PBEsol at r2SCAN's lattice run on gallium arsenide (GaAs), pair made of hydrogen at an interstitial site and a beryllium-on-gallium substitution, charge state 0, C_3v symmetry finished: H-As bond distance at the defect in the 64-site cell with one k-point = 1.566 angstrom, Be-H bond distance at the defect in the 64-site cell with one k-point = 1.686 angstrom